First-principles data

We ran hybrid DFT (HSE06) on tetragonal K2Ba2AsP (space group P-4m2) (remark: doubtful: it includes the strain energy of another functional's geometry) and found that its energy of mixing ΔE_mix (reference states: KBaP and KBaAs, both in space group F-43m) is 1.220 meV per atom.